{"compound": "tetragonal Rh3Be intermetallic", "space_group": "P4/mmm, No. 123", "method": "r2SCAN meta-GGA", "remark": "the magnetic order is undecided", "largest atomic moment [μB]": 0.17, "size of the spin polarisation at Fermi level [%]": 11}
{"compound": "cubic Mg2TlPb intermetallic", "space_group": "Fm-3m, No. 225", "method": "DFT (PBEsol)", "logarithmic mean energy of the phonons that couple [meV]": 5.2, "London penetration depth without defects [nm]": 34, "coherence length without defects [nm]": 324, "spread of the superconducting gap over the Fermi surface [%]": 24, "product of λ and the phonons' mean square energy [meV²]": 70}